Simulation summary

| crystal | symmetry | system | theory | remark | ΔE vs. Imm2 order [meV/atom] |
|---|---|---|---|---|---|
| BiSb3Te6 | C2/c | - | r2SCAN meta-GGA | doubtful: it includes the strain energy of another functional's geometry | 4.514 |
| copper germanium sulphide | Cm | Cm order | SCAN | doubtful: it includes the strain energy of another functional's geometry | 84.21 |
| ordered La2PtPdAs1.5P0.5 | C2 | - | HSE06 hybrid DFT | doubtful: it includes the strain energy of another functional's geometry | -5.951 |
| CsRbNa2SeS | Pm | - | DFT (PBEsol) | doubtful: it relaxed to a cell whose proportions differ from the given one's by over 8% | -0.858 |
| ordered Mg0.2Cd0.4Zn0.4O | Cc | - | r2SCAN meta-GGA | - | 5.247 |
| Y2Sc2InN5 | C2 | - | AM05 | - | -5.674 |
| ordered Ba2.5Sr1.5CaZn | I4mm | I4mm order with 29% unlike pairs | HSE12s+SOC | doubtful: it includes the strain energy of another functional's geometry | 11.39 |
| Ge2SnSSe2 | C2 | C2 order with 56% unlike pairs | HSE06 hybrid DFT | doubtful: it includes the strain energy of another functional's geometry | -6.205 |